Simulation summary

With HSEsol, we obtain for CaCu3O4 (Pm-3n) a density of states within about 0.4 eV of the Fermi level of 0.309 states/eV per atom. With HISS, we obtain for a thin film exposing the (10-10) face of BaCa₃Pd (thickness ≈ 14 Å, indices referred to the ordered cell, Sr substituted for the outermost Ba) a density of states within about 0.2 eV of the Fermi level of 0.641 states/eV per atom. Calculations on a neutral F vacancy (site 1 of 3) in KTi₂F₇ (Cmmm, #65) (30-atom supercell, referenced to the pure elements) with LDA (remark: doubtful: it includes the strain energy of another functional's geometry) yield a formation energy of 6.1 eV. With vdW-DF-cx, we obtain for a thin film exposing the (10-10) face of Sr₂RhGa₆ (around 10 Å in thickness, indices relative to the ordered structure's axes) a density of states within about 0.2 eV of the Fermi level of 0.461 states/eV per atom. Calculations on the (010) surface of La2CoAg (P21/m) (6.7 Å film) with r²SCAN yield a density of states within about 0.2 eV of the Fermi level of 0.676 states/eV per atom. Calculations on a thin film exposing the (111) face of TaH₂ (thickness ~10 Å, Cl replacing the outermost H atoms) with HSE12 yield a theoretical band gap of 0.0 eV. With HSE, we obtain for a neutral Zn vacancy in Rb₂SnZn₂Te₄ (P-1, #2) (27-atom supercell) a theoretical widest gap near the Fermi level of 1.300 eV and a theoretical gap between filled and empty levels of 0.000 eV. With GGA-PBEsol, we obtain for Co on the Ge site in alpha-PbO2-type GeO₂ (Pbcn, #60) (on 1 of 8 sublattice sites) (remark: doubtful) a substitution energy of 2.7 eV.